{"formula": "NH4(HBr)Br", "sg": "Imm2", "xc": "r2SCAN+rVV10", "mean atomic volume [Å³ per atom]": 15.7}
{"formula": "intermetallic Ca2Zn3Bi4", "sg": "Cmce, #64", "xc": "r2SCAN+rVV10", "mean atomic volume [Å³ per atom]": 25.9}
{"formula": "intermetallic La2IrAgZn4", "sg": "Amm2, #38", "xc": "r²SCAN", "mean atomic volume [Å³ per atom]": 20.0}
{"formula": "RbK3Pt2As2", "sg": "Pm", "xc": "r2SCAN+rVV10", "mean atomic volume [Å³ per atom]": 27.3}
{"formula": "RaEu2F8", "sg": "C2/m", "xc": "r²SCAN", "mean atomic volume [Å³ per atom]": 15.1}
{"formula": "BaPd4O8", "sg": "R-3m", "xc": "r²SCAN", "mean atomic volume [Å³ per atom]": 16.3}
{"formula": "Rb2SnI2Br4", "sg": "I4/mmm", "xc": "r2SCAN+rVV10", "mean atomic volume [Å³ per atom]": 36.2}
{"formula": "PbBiSbO6", "sg": "P-31c, #163", "xc": "r²SCAN", "mean atomic volume [Å³ per atom]": 14.3}